Calculated properties

thermal ALD of Ru on Ru(10-15) from Ru(C2H5)Cp(CO)2, then H2O, doses: 10 Pa for 2 s then 100 Pa for 10 s, with 5 s purges; a mean-field microkinetic model on rev-vdW-DF2 (worse than guessing on published processes) (remark: this model missed its lab check; every site acts as a step edge in the model; the precursor already loosens a ligand as it lands; the model has no sink for the precursor's carbon, so any that stays limits growth; self-limited growth); net Ru growth per cycle (200 °C) 0.34 atoms/nm²; net Ru growth per cycle (300 °C) 3.0 atoms/nm²; net Ru growth per cycle (400 °C) 3.8 atoms/nm²